Calculated properties

tetragonal U$_{2}$Ru$_{2}$Ga in P4/mbm / GGA-PBEsol / mean atomic volume 18 A^3/atom
trigonal ZrNbC$_{2}$ in P$\bar{3}$m1 / r²SCAN+SOC / mean atomic volume 12 A^3/atom